Computed values

SiH$_{2}$Cl$_{2}$ on p(2×2)-O/Ru(0001), 0.25 ML O in hcp hollows, undissociated, 0.99 molecules/nm²; rev-vdW-DF2 (remark: at best metastable, as a reacted form is lower in r2SCAN+rVV10); shortest adsorbate–surface Cl–Ru distance 2.56 Å